Computed values

According to r²SCAN+D3(BJ), 2H-CuInO2 [P63/mmc] (+2.4% biaxial strain in the (0001) plane) has a lowest zone-center optical phonon frequency (negative if imaginary) of 34.44 cm^-1.
At the PBE level, SnSiSe4 [C2, No. 5] (-3% isotropic strain within the (010) plane) (remark: doubtful) shows a m_h* (harmonic average over directions) of 0.993 m_0.
According to SCAN, Fe2IrNi [P2/m] (remark: not the ground state) has a N(E) within ~0.2 eV of E_F of 0.874 states/eV per atom, an average Fermi velocity of 3.202 10⁵ m/s, a spin polarisation near the Fermi level of -40.82 % and a maximum site-projected spin moment of 3.006 μB.
At the rVV10 level, HfGeTi2Se8 [Pmm2] shows a volume of 25.2 Å³/atom.
At the PBE level, CoPt3Si8 [Cmmm, No. 65] (uniaxial strain ε = +1.5% along [001]) shows a N(E) within ~0.4 eV of E_F of 0.203 states/eV per atom and an axial stress under uniaxial loading (tensile positive) of 1.806 GPa.
At the LDA level, Ge9Si [R3m] (+1% uniaxial strain along [11-20]) shows an energy difference ΔE with respect to the unstrained lattice of 0.902 meV/atom and an axial stress under uniaxial loading (tensile positive) of 1.336 GPa.
At the r2SCAN level, CaHfMn4Si4 [C2/m] shows a net spin moment of 0.85 μ_B/atom.
According to PET-MAD-S 1.6 (machine-learned potential), Pb3ZrTi2O9 [Pmm2, No. 25] (-1% isotropic strain within the (001) plane) has an energy difference ΔE with respect to the unstrained lattice of 1.458 meV/atom and a mean in-plane normal stress in the tension-positive convention of -1.673 GPa.